reduced-density amorphous InGaZnO4 (ρ = 5.53 g cm⁻³), O atom (neighbours Ga at 1.81 Å (which has 4 O), Ga at 1.83 Å (4 O), In at 2.26 Å (3 O); 2.77 Å from the defect) at an O vacancy holding one H (charge -1; as H on metal; the missing O was bonded to 4 In; nearest metals In at 1.9 Å, In at 2.0 Å, In at 2.5 Å, In at 2.7 Å and Ga at 3.6 Å) / LAK on r2SCAN geometries (remark: such values missed their lab check; a learned potential made the glass; metals trap two of the electrons, and in HSE06 such forms are almost never as stable as charge +1; includes a lasting rearrangement of the glass) / nuclear quadrupole coupling constant C_Q of ¹⁷O: 5.32 MHz / η (EFG): 0.44
amorphous oxide with a metal composition of In:Ga:Zn = 2:1:1, O atom (bonded to 3 In and 1 Zn at 2.05 to 2.29 Å), quenched sample no. 3, free of defects / LAK on r2SCAN geometries (remark: such values missed their lab check; a learned potential made the glass) / nuclear quadrupole coupling constant C_Q of ¹⁷O: -2.66 MHz
amorphous oxide with a metal composition of In:Ga:Zn = 1:1:4, O atom (bonded to 1 Ga and 3 Zn; 3.78 Å from the defect) at interstitial H (charge -1; as a hydroxyl; nearest metals Zn at 2.5 Å, Zn at 2.5 Å, Zn at 2.5 Å, Zn at 2.6 Å and Zn at 3.1 Å) / r²SCAN (remark: such values missed their lab check; a learned potential made the glass; metals trap two of the electrons, and in HSE06 such forms are almost never as stable as charge +1) / nuclear quadrupole coupling constant C_Q of ¹⁷O: 2.39 MHz / η (EFG): 0.60
amorphous oxide with a metal composition of In:Ga:Zn = 2:1:2, O atom (bonded to 1 In and 3 Zn; 3.17 Å from the defect) at an O vacancy holding one H (charge +1; as H on metal; the missing O was bonded to 2 In and 2 Zn; nearest metals Zn at 1.8 Å, Zn at 1.9 Å, In at 2.2 Å, In at 2.6 Å and Ga at 3.4 Å) / r²SCAN (remark: such values missed their lab check; a learned potential made the glass) / nuclear quadrupole coupling constant C_Q of ¹⁷O: 1.44 MHz / η (EFG): 0.59
amorphous In-Zn-O with In:Zn = 5:1, O atom (bonded to 3 In and 1 Zn; 3.17 Å from the defect) at an O vacancy holding one H (charge +1; as H on metal; the missing O was bonded to 4 In; nearest metals In at 2.0 Å, In at 2.2 Å, In at 2.8 Å, In at 3.0 Å and In at 3.6 Å) / r²SCAN (remark: such values missed their lab check; a learned potential made the glass; the sign means little, as η is near 1) / nuclear quadrupole coupling constant C_Q of ¹⁷O: 3.93 MHz / η (EFG): 0.95
amorphous In-Ga-Zn oxide (In:Ga:Zn = 1:1:2), O atom (bonded to 2 In and 1 Zn; 3.82 Å from the defect) at interstitial H (charge +1; as a hydroxyl; nearest metals Zn at 2.3 Å, In at 2.5 Å, Zn at 2.6 Å, In at 2.7 Å and Zn at 3.2 Å) / LAK on r2SCAN geometries (remark: such values missed their lab check; a learned potential made the glass) / nuclear quadrupole coupling constant C_Q of ¹⁷O: 5.43 MHz
amorphous Ga-Zn-O with Ga:Zn = 1:2, O atom (bonded to 1 Ga and 2 Zn; 1.59 Å from the defect) at an O vacancy holding two H (charge +2; as one H on metal and a hydroxyl; the missing O was bonded to 2 Ga and 1 Zn; nearest metals Ga at 1.8 Å, Ga at 1.9 Å, Zn at 2.3 Å, Zn at 2.7 Å and Zn at 3.6 Å) / r²SCAN (remark: such values missed their lab check; a learned potential made the glass) / nuclear quadrupole coupling constant C_Q of ¹⁷O: 3.47 MHz / η (EFG): 0.26
amorphous oxide with a metal composition of In:Ga:Zn = 3:1:1, O atom (bonded to 2 In and 1 Zn; to 2 In and 2 Zn without the defect; 2.99 Å from the defect) at an O vacancy holding one H (charge -1; as H on metal; the missing O was bonded to 2 In and 1 Zn; nearest metals Ga at 1.1 Å, Zn at 1.8 Å, Zn at 2.0 Å, In at 3.3 Å and Zn at 3.4 Å) / r²SCAN (remark: such values missed their lab check; a learned potential made the glass; it may ionize in a larger cell; metals trap two of the electrons, and in HSE06 such forms are almost never as stable as charge +1) / nuclear quadrupole coupling constant C_Q of ¹⁷O: -3.70 MHz / η (EFG): 0.47
amorphous oxide with a metal composition of In:Ga:Zn = 1:4:1, O atom (bonded to 4 Ga; 3.21 Å from the defect) at an O vacancy holding one H (charge -1; as H on metal; the missing O was bonded to 3 Ga; nearest metals Ga at 1.8 Å, Ga at 2.0 Å, Ga at 2.3 Å, In at 2.8 Å and Ga at 2.9 Å) / LAK on r2SCAN geometries (remark: such values missed their lab check; a learned potential made the glass; metals trap two of the electrons, and in HSE06 such forms are almost never as stable as charge +1; includes a lasting rearrangement of the glass) / nuclear quadrupole coupling constant C_Q of ¹⁷O: -2.42 MHz
amorphous In-Ga-O with In:Ga = 3:1, O atom (bonded to 3 In; to 4 In without the defect; 3.09 Å from the defect) at interstitial H (charge -1; as H on metal; nearest metals Ga at 1.5 Å, In at 2.3 Å, In at 2.5 Å, In at 3.3 Å and Ga at 3.4 Å) / r²SCAN (remark: such values missed their lab check; a learned potential made the glass; usually not the lowest form at this charge; includes a lasting rearrangement of the glass) / nuclear quadrupole coupling constant C_Q of ¹⁷O: 3.44 MHz / η (EFG): 0.20
amorphous In-Ga-O with In:Ga = 2:1, O atom (bonded to 3 In and 1 Ga; 3.20 Å from the defect) at an O vacancy holding one H (charge +1; as H on metal; the missing O was bonded to 1 In and 2 Ga; nearest metals Ga at 2.1 Å, Ga at 2.5 Å, In at 3.1 Å, Ga at 3.2 Å and Ga at 3.6 Å) / LAK on r2SCAN geometries (remark: such values missed their lab check; a learned potential made the glass) / nuclear quadrupole coupling constant C_Q of ¹⁷O: -2.88 MHz
amorphous oxide with a metal composition of In:Ga:Zn = 1:2:1, O atom (bonded to 3 Ga; 2.97 Å from the defect) at an O vacancy holding two H (charge 0; as two H on metals; the missing O was bonded to 1 In, 2 Ga and 1 Zn; nearest metals Ga at 1.8 Å, Ga at 2.1 Å, In at 2.1 Å, Zn at 2.6 Å and Zn at 3.6 Å) / r²SCAN (remark: such values missed their lab check; a learned potential made the glass) / nuclear quadrupole coupling constant C_Q of ¹⁷O: 5.72 MHz / η (EFG): 0.43
amorphous oxide with a metal composition of In:Ga:Zn = 4:1:1, O atom (bonded to 1 In, 1 Ga and 1 Zn at 1.79 to 2.06 Å), quenched sample no. 1, free of defects / LAK on r2SCAN geometries (remark: such values missed their lab check; a learned potential made the glass) / nuclear quadrupole coupling constant C_Q of ¹⁷O: 3.62 MHz
amorphous In-Zn-O with In:Zn = 1:3, O atom (of a hydroxyl; neighbours Zn at 2.05 Å (which has 4 O), Zn at 2.09 Å (4 O), Zn at 2.13 Å (5 O); H at 0.968 Å; 0.97 Å from the defect) at interstitial H (charge +1; as a hydroxyl; nearest metals Zn at 2.3 Å, Zn at 2.4 Å, Zn at 2.5 Å, Zn at 2.6 Å and Zn at 2.7 Å) / HSE06 on r2SCAN geometries (remark: such values missed their lab check; a learned potential made the glass) / nuclear quadrupole coupling constant C_Q of ¹⁷O: -6.20 MHz / η (EFG): 0.33
amorphous In-Ga-Zn oxide (In:Ga:Zn = 2:3:1), O atom (of a hydroxyl; neighbours Ga at 2.01 Å (which has 5 O), Ga at 2.10 Å (5 O), Ga at 2.17 Å (5 O); H at 0.969 Å; 0.97 Å from the defect) at an O vacancy holding two H (charge +2; as one H on metal and a hydroxyl; the missing O was bonded to 1 In and 2 Ga; nearest metals Ga at 2.0 Å, In at 2.0 Å, Ga at 2.5 Å, Zn at 3.5 Å and Ga at 3.5 Å) / LAK on r2SCAN geometries (remark: such values missed their lab check; a learned potential made the glass) / nuclear quadrupole coupling constant C_Q of ¹⁷O: -6.37 MHz / η (EFG): 0.39
amorphous Ga-Zn oxide (Ga:Zn = 2:1), O atom (bonded to 3 Ga; to 3 Ga and 1 Zn without the defect; 3.35 Å from the defect) at an O vacancy (charge +2; the missing O was bonded to 2 Ga and 1 Zn; nearest metals Zn at 2.6 Å, Ga at 2.9 Å, Ga at 3.0 Å, Ga at 3.1 Å and Ga at 3.2 Å) / LAK on r2SCAN geometries (remark: such values missed their lab check; a learned potential made the glass) / nuclear quadrupole coupling constant C_Q of ¹⁷O: 3.94 MHz
amorphous In-Ga-O with In:Ga = 1:5, O atom (bonded to 3 Ga at 1.86 to 1.93 Å) (the lower in coupling of 2 such), quenched sample no. 1, free of defects / HSE06 on r2SCAN geometries (remark: such values missed their lab check; a learned potential made the glass) / nuclear quadrupole coupling constant C_Q of ¹⁷O: 5.73 MHz
amorphous In-Zn oxide (In:Zn = 1:1), O atom (bonded to 1 In and 3 Zn at 1.98 to 2.10 Å), defect-free, quenched sample 3 / HSE06 on r2SCAN geometries (remark: such values missed their lab check; a learned potential made the glass; the sign means little, as η is near 1) / nuclear quadrupole coupling constant C_Q of ¹⁷O: 2.18 MHz
amorphous oxide with a metal composition of In:Ga:Zn = 5:1:6, O atom (bonded to 1 In, 1 Ga and 1 Zn; 2.83 Å from the defect) at an O vacancy holding one H (charge +1; as H on metal; the missing O was bonded to 1 In, 1 Ga and 2 Zn; nearest metals Ga at 1.8 Å, Zn at 2.0 Å, In at 2.1 Å, Zn at 2.7 Å and Zn at 3.0 Å) / LAK on r2SCAN geometries (remark: such values missed their lab check; a learned potential made the glass) / nuclear quadrupole coupling constant C_Q of ¹⁷O: 4.55 MHz
amorphous In-Zn-O with In:Zn = 1:2, O atom (bonded to 2 In and 2 Zn; 2.71 Å from the defect) at interstitial H (charge -1; as a hydroxyl; nearest metals In at 2.6 Å, Zn at 2.7 Å, In at 2.8 Å, Zn at 2.8 Å and Zn at 2.9 Å) / r²SCAN (remark: such values missed their lab check; a learned potential made the glass; metals trap two of the electrons, and in HSE06 such forms are almost never as stable as charge +1; includes a lasting rearrangement of the glass) / nuclear quadrupole coupling constant C_Q of ¹⁷O: 1.62 MHz / η (EFG): 0.26
amorphous Ga-Zn-O with Ga:Zn = 1:5, O atom (neighbours Zn at 1.83 Å (which has 3 O), Zn at 1.90 Å (4 O), Zn at 1.94 Å (4 O); 2.76 Å from the defect) at an O vacancy holding one H (charge +1; as H on metal; the missing O was bonded to 1 Ga and 2 Zn; nearest metals Ga at 1.9 Å, Zn at 2.0 Å, Zn at 2.6 Å, Zn at 2.8 Å and Zn at 2.9 Å) / HSE06 on r2SCAN geometries (remark: such values missed their lab check; a learned potential made the glass; includes a lasting rearrangement of the glass) / nuclear quadrupole coupling constant C_Q of ¹⁷O: 4.48 MHz / η (EFG): 0.57
amorphous oxide with a metal composition of In:Ga:Zn = 2:1:3, O atom (bonded to 2 In and 1 Ga; 3.06 Å from the defect) at an O vacancy holding one H (charge -1; as H on metal; the missing O was bonded to 1 In, 1 Ga and 2 Zn; nearest metals In at 1.9 Å, Ga at 1.9 Å, Zn at 2.4 Å, Zn at 2.4 Å and Zn at 3.4 Å) / LAK on r2SCAN geometries (remark: such values missed their lab check; a learned potential made the glass; it may ionize in a larger cell; metals trap two of the electrons, and in HSE06 such forms are almost never as stable as charge +1) / nuclear quadrupole coupling constant C_Q of ¹⁷O: 4.07 MHz
amorphous oxide with a metal composition of In:Ga:Zn = 3:1:2, O atom (bonded to 2 In, 1 Ga and 1 Zn at 1.92 to 2.12 Å), quenched sample no. 7, free of defects / r²SCAN (remark: such values missed their lab check; a learned potential made the glass) / nuclear quadrupole coupling constant C_Q of ¹⁷O: -1.04 MHz / η (EFG): 0.61
amorphous oxide with a metal composition of In:Ga:Zn = 5:1:3, O atom (bonded to 3 In and 1 Zn; 2.64 Å from the defect) (the higher in coupling of 2 such) at an O vacancy holding one H (charge +1; as H on metal; the missing O was bonded to 3 In and 1 Ga; nearest metals Ga at 1.8 Å, In at 2.2 Å, In at 2.3 Å, In at 2.3 Å and In at 3.4 Å) / HSE06 on r2SCAN geometries (remark: such values missed their lab check; a learned potential made the glass) / nuclear quadrupole coupling constant C_Q of ¹⁷O: 4.57 MHz
amorphous Ga2O3, O atom (bonded to 3 Ga; 2.96 Å from the defect) at an O vacancy (charge +2; the missing O was bonded to 3 Ga; nearest metals Ga at 2.0 Å, Ga at 2.1 Å, Ga at 2.7 Å, Ga at 3.0 Å and Ga at 3.0 Å) / r²SCAN (remark: such values missed their lab check; a learned potential made the glass) / nuclear quadrupole coupling constant C_Q of ¹⁷O: 6.65 MHz / η (EFG): 0.30
amorphous oxide with a metal composition of In:Ga:Zn = 4:2:3, O atom (bonded to 3 In and 1 Zn; 3.54 Å from the defect) at interstitial H (charge -1; as H on metal; nearest metals In at 1.8 Å, In at 2.0 Å, Ga at 2.1 Å, In at 2.6 Å and In at 3.5 Å) / r²SCAN (remark: such values missed their lab check; a learned potential made the glass; usually not the lowest form at this charge; the sign means little, as η is near 1) / nuclear quadrupole coupling constant C_Q of ¹⁷O: 2.83 MHz / η (EFG): 0.94
amorphous oxide with a metal composition of In:Ga:Zn = 1:3:6, O atom (bonded to 1 Ga and 3 Zn; 3.18 Å from the defect) at interstitial H (charge -1; as a hydroxyl; nearest metals Ga at 2.4 Å, Zn at 2.5 Å, Zn at 2.6 Å, Zn at 2.7 Å and Ga at 2.9 Å) / HSE06 on r2SCAN geometries (remark: such values missed their lab check; a learned potential made the glass; metals trap two of the electrons, and in HSE06 such forms are almost never as stable as charge +1; includes a lasting rearrangement of the glass) / nuclear quadrupole coupling constant C_Q of ¹⁷O: 3.57 MHz
amorphous In-Ga-O with In:Ga = 1:2, O atom (bonded to 1 In and 2 Ga; 3.78 Å from the defect) at an O vacancy (charge +2; the missing O was bonded to 1 In and 2 Ga; nearest metals Ga at 1.8 Å, Ga at 2.2 Å, In at 2.7 Å, Ga at 3.5 Å and Ga at 3.5 Å) / HSE06 on r2SCAN geometries (remark: such values missed their lab check; a learned potential made the glass; includes a lasting rearrangement of the glass) / nuclear quadrupole coupling constant C_Q of ¹⁷O: -4.89 MHz
amorphous In2O3, O atom (bonded to 4 In at 2.17 to 2.23 Å), defect-free, quenched sample 2 / HSE06 on r2SCAN geometries (remark: such values missed their lab check; a learned potential made the glass) / nuclear quadrupole coupling constant C_Q of ¹⁷O: 2.75 MHz
amorphous In-Ga-Zn oxide (In:Ga:Zn = 1:3:2), O atom (bonded to 2 Ga and 1 Zn; 3.99 Å from the defect) at interstitial H (charge -1; as H on metal; nearest metals Zn at 1.8 Å, In at 1.9 Å, Ga at 2.7 Å, In at 3.2 Å and Ga at 3.2 Å) / LAK on r2SCAN geometries (remark: such values missed their lab check; a learned potential made the glass; usually not the lowest form at this charge) / nuclear quadrupole coupling constant C_Q of ¹⁷O: 5.91 MHz
amorphous oxide with a metal composition of In:Ga:Zn = 2:2:1, O atom (bonded to 3 Ga; 2.68 Å from the defect) at interstitial H (charge -1; as H on metal; nearest metals Ga at 1.8 Å, In at 2.0 Å, In at 2.7 Å, In at 3.0 Å and Ga at 3.0 Å) / HSE06 on r2SCAN geometries (remark: such values missed their lab check; a learned potential made the glass; usually not the lowest form at this charge) / nuclear quadrupole coupling constant C_Q of ¹⁷O: 5.88 MHz